DFT results

B2GP-PLYP-D3(BJ)//ωB97X-D3(BJ) gives the gas-phase dissociation Ni(OMe)2 → Ni(OMe) + OCH3 (remark: not checked against measurements; spin-contaminated; an electronic state is unsure) a bond dissociation energy D_0 of 4.00 eV.